DFT results

When an aluminum-on-germanium substitution in MgCdGe₂As₄ (I4̄, #82) (Wyckoff site 2b, x = 0, y = 0, z = 0.5, growth conditions minimizing the defect formation energy) is calculated with r2SCAN+rVV10 with HSE06 band edges, the energy of formation for net charge 0 with the electron chemical potential at the VBM is 0.86 eV and the energy of formation for net charge -1 with the electron chemical potential at the VBM is 0.89 eV. When a germanium-on-zinc antisite defect in Zn₂GeSiP₄ (I4̄, #82) (2a site (0, 0, 0), most favorable growth conditions for the defect) is calculated with r2SCAN with HSE06 band edges (remark: further charges may be stable), the energy of formation for net charge +2 with the electron chemical potential at the VBM is -0.95 eV, the energy of formation for net charge +1 with the electron chemical potential at the VBM is 0.23 eV and the energy of formation for net charge 0 with the electron chemical potential at the VBM is 1.71 eV. When the molybdenum self-interstitial in Nb₂MoO₈ (P1, #1) (Δμ at the growth limit of lowest defect ΔH_f) is calculated with r2SCAN with HSE06 band edges (remark: further charges may be stable), the energy of formation for net charge +6 with the electron chemical potential at the VBM is -9.95 eV, the energy of formation for net charge +5 with the electron chemical potential at the VBM is -8.26 eV, the energy of formation for net charge +4 with the electron chemical potential at the VBM is -5.99 eV and the energy of formation for net charge +3 with the electron chemical potential at the VBM is -3.16 eV. When hydrogen in an interstitial position in NaRhZrO₄ (Imma, #74) (Δμ at the growth limit of lowest defect ΔH_f) is calculated with r2SCAN with HSE06 band edges, the energy of formation for net charge +1 with the electron chemical potential at the VBM is -0.75 eV, the energy of formation for net charge 0 with the electron chemical potential at the VBM is 1.19 eV and the energy of formation for net charge -1 with the electron chemical potential at the VBM is 3.23 eV. We ran r2SCAN with HSE06 band edges on a zinc-on-selenium antisite defect in Zn₃BeSe₄ (P4̄3m, #215) (Δμ at the growth limit of lowest defect ΔH_f) and found that its energy of formation for net charge +2 with the electron chemical potential at the VBM is 0.18 eV, its energy of formation for net charge +1 with the electron chemical potential at the VBM is 1.46 eV, its energy of formation for net charge 0 with the electron chemical potential at the VBM is 2.94 eV, its energy of formation for net charge -1 with the electron chemical potential at the VBM is 5.16 eV, its energy of formation for net charge -2 with the electron chemical potential at the VBM is 7.96 eV and its energy of formation for net charge -3 with the electron chemical potential at the VBM is 11.93 eV. When a vacancy on the selenium sublattice in Mg₂In₂Se₅ (P3̄m1, #164) (1a site (0, 0, 0), most favorable growth conditions for the defect) is calculated with r2SCAN+rVV10 with HSE06 band edges (remark: further charges may be stable), the energy of formation for net charge +2 with the electron chemical potential at the VBM is -1.08 eV, the energy of formation for net charge +1 with the electron chemical potential at the VBM is 0.31 eV and the energy of formation for net charge 0 with the electron chemical potential at the VBM is 1.74 eV. We ran r2SCAN with HSE06 band edges on a nickel-on-tantalum substitution in β-TaON (Δμ at the growth limit of lowest defect ΔH_f) (remark: further charges may be stable) and found that its energy of formation for net charge -3 with the electron chemical potential at the VBM is 11.46 eV. We ran r2SCAN with HSE06 band edges on Li on Be's site in ZnBe2S3 (Fdd2) (site 8a at 0 0 0.5, in the growth that favours it most) (remark: further charges may be stable) and found that its energy of formation for net charge +1 with the electron chemical potential at the VBM is 1.52 eV, its energy of formation for net charge 0 with the electron chemical potential at the VBM is 1.33 eV and its energy of formation for net charge -1 with the electron chemical potential at the VBM is 1.79 eV.